Compound, Symmetry, System, Functional, Remark, Result
trigonal PPd₆Sb₂, P31m, "neutral Pd vacancy (11-fold site), 27-atom simulation cell, with respect to the elemental phases", OFR2, doubtful: it includes the strain energy of another functional's geometry, defect formation energy 0.4 eV
cubic intermetallic SrYPb₆, Fm3̄m, -, DFT-LDA, -, average volume per atom 28 A^3/atom
tetragonal intermetallic Sc₂RuNi, P4/mmm, -, DFT (PBEsol), -, D(E) averaged from about 0.4 eV below to about 0.4 eV above EF 0.434 states/eV per atom
Hf4S3Se3Te2, Cm, "Cl substituting for Se (site 2 of 3), 1 in 6", OFR2, -, D(E) averaged from about 0.4 eV below to about 0.4 eV above EF 0.270 states/eV per atom
rhombohedral intermetallic RuPt₂Au(112̄0) surface, R3̄m, 8.3 Å thick film, DFT (PBEsol), -, E_vac − EF 5.2 eV
In₈S₂Se₃Te₃, -, 2D sheet, GAM, doubtful: it includes the strain energy of another functional's geometry, mixing enthalpy ΔH_mix with respect to In₄Se₃S and In₄Te₃S in the same 2D structure -1.452 meV/atom
orthorhombic CsNaTiO₃ (cesium sodium titanium oxide), Cmcm, "Br incorporated on the O sublattice (6-fold site), on 1 of 24 sublattice sites", r2SCAN+rVV10, doubtful: it relaxed to a cell whose proportions differ from the given one's by over 8%, theoretical width of the largest electronic gap close to EF 3.012 eV; theoretical energy of the lowest unoccupied state relative to the highest occupied state 0.891 eV
rhombohedral Ca₃MoO₆ (calcium molybdenum oxide), R3̄, "P incorporated on the O sublattice (site 1 of 2), on 1 of 24 sublattice sites", HSE06 hybrid DFT, -, c 11.18 Å; mean dopant–nearest-neighbour distance 2.467 Å; volume change per atom 3.765 %
cubic CsRbV₂N₄ (cesium rubidium vanadium nitride), F4̄3m, -, MACE-MPA-0 (machine-learned potential), -, shear modulus (VRH average) 26.66 GPa; polycrystalline Young's modulus (Hill) 73.87 GPa; highest zone-center phonon frequency of the computed cell 948.0 cm^-1; isotropic Poisson ratio (VRH) 0.385; longitudinal sound velocity vl (polycrystalline) 5.768 km s⁻¹; polycrystalline shear wave velocity 2.491 km s⁻¹
hexagonal intermetallic CaMg₃Cu₃(0001) surface, P6₃/m, 8.4 Å thick film, HSE06 hybrid DFT, doubtful, D(E) averaged from about 0.2 eV below to about 0.2 eV above EF 0.343 states/eV per atom
Ga5AlN5As, Cm, "P substituting for N (site 3 of 5), 1 in 15", r2SCAN+D4, -, D(E) averaged from about 0.4 eV below to about 0.4 eV above EF 0.035 states/eV per atom
triclinic Rb₅Co₂O₄ (rubidium cobalt oxide), P1̄, "Fe incorporated on the Co sublattice (3-fold site), on 1 of 8 sublattice sites", r2SCAN meta-GGA, -, unit-cell edge length a 6.963 Å; length of lattice vector b 9.252 Å; c 9.586 Å; mean distance between the dopant and its 3 nearest neighbours 1.870 Å; volume change per atom 0.350 %
tetragonal MoCoNi₂Si₅ (molybdenum cobalt nickel silicide), I4̄m2, -, DFT (PBEsol), -, bulk modulus 188 GPa
tetragonal intermetallic Zr₄MoIn₃, P4/mmm, "neutral In vacancy (13-fold site), 32-atom simulation cell, with respect to the elemental phases", r2SCAN meta-GGA, -, defect formation energy 1.7 eV
cubic intermetallic TiCoNiZn, F4̄3m, -, r2SCAN meta-GGA, -, theoretical VBM–CBM gap 0.0 eV
BaO8Cl2, Fddd, "P substituting for O (2-fold site), 1 in 32", r2SCAN+D4, -, substitution energy E_sub 4.7 eV
tetragonal YFe₄As₂ (yttrium iron arsenide), P4₂/mnm, "Si incorporated on the As sublattice, on 1 of 8 sublattice sites", DFT (PBEsol), -, substitution energy E_sub -0.2 eV
intermetallic ZrTa₈Nb₂, -, "film with its surfaces parallel to the (001) planes, around 7 Å in thickness, indices relative to the ordered structure's axes, outermost Ta exchanged for W", HSE06 hybrid DFT, -, E_vac − EF 3.9 eV
tetragonal intermetallic Ti₂CoGa(1 1 0) surface, P4/mmm, 7.8 Å thick film, DFT-LDA, -, D(E) averaged from about 0.2 eV below to about 0.2 eV above EF 1.098 states/eV per atom
tetragonal CsFeF₄ (cesium iron fluoride), P4/nmm, "Ra incorporated on the Cs sublattice (site 2 of 2), on 1 of 4 sublattice sites", r2SCAN meta-GGA, not the ground state; doubtful: the cell's symmetry or starting geometry may have kept it from a lower structure, substitution energy E_sub -3.2 eV
monoclinic AgCNO, P2₁/m, "2D sheet, thickness 1 layer", HISS, -, theoretical lowest direct bandgap 5.176 eV; hole effective mass mh* harmonically averaged over directions 0.952 mₑ
hexagonal intermetallic NbCu₂, P6₃/mmc, "neutral Cu vacancy (site 1 of 2), cell size N_atoms = 36", HSE06 hybrid DFT, -, D(E) averaged from about 0.4 eV below to about 0.4 eV above EF 0.839 states/eV per atom
tetragonal Mg₂SeTe(1 1 0) surface, P4/mmm, 14.3 Å thick film, HSEsol, -, theoretical lowest direct bandgap 1.718 eV
tetragonal Ca₂MgRh₄As₃ (calcium magnesium rhodium arsenide), P4̄m2, "Bi incorporated on the As sublattice (4-fold site), on 1 of 12 sublattice sites", r2SCAN meta-GGA, -, unit-cell edge length a 4.072 Å; c 10.89 Å; mean distance between the dopant and its 4 nearest neighbours 2.981 Å; volume change per atom 1.365 %
Ba2MgZn3Al4, P-4m2, "neutral Ba vacancy, 30-atom cell, from the pure elements", r2SCAN meta-GGA, -, defect formation energy 3.4 eV
monoclinic HgMgSSe₃Zn₂, Cm, -, OFR2, -, ΔEf -0.8 eV atom⁻¹
triclinic Mg₃BeCd₂Se₆ (magnesium beryllium cadmium selenide), P1, -, TPSSh, doubtful: it includes the strain energy of another functional's geometry, ΔE_mix vs. Cc Be₂CdSe₃ and Cc Mg₂CdSe₃ 13.94 meV/atom
tetragonal intermetallic SrPdZnGa₂, I4̄m2, "neutral Zn-on-Pd antisite, cell size N_atoms = 25", DFT (PBEsol), -, D(E) averaged from about 0.4 eV below to about 0.4 eV above EF 0.469 states/eV per atom
orthorhombic Ta₃AlC (tantalum aluminum carbide), Cmcm, -, r2SCAN meta-GGA, -, unit-cell edge length a 3.180 Å; length of lattice vector b 10.95 Å; c 8.494 Å
NbCoSi, Pnma, -, r2SCAN meta-GGA, -, D(E) averaged from about 0.4 eV below to about 0.4 eV above EF 0.457 states/eV per atom
hexagonal intermetallic NbZn₃, P6̄m2, -, r2SCAN meta-GGA, -, D(E) averaged from about 0.4 eV below to about 0.4 eV above EF 0.544 states/eV per atom
Y5AgZn2, Fmmm, "Cd substituting for Zn, 1 in 8", OFR2, -, D(E) averaged from about 0.4 eV below to about 0.4 eV above EF 1.149 states/eV per atom